Formula & Space group & Method & Real part ε$_{1}$ of the complex permittivity for 633 nm light & Imaginary part of the dielectric constant at a wavelength of 633 nm \\
\hline
Ca$_{3}$Mg$_{2}$Al$_{9}$ intermetallic & #71 & r2SCAN & -1.4 & 32 \\
NiIrCuSn & F-43m & r2SCAN & -1.7 & 12 \\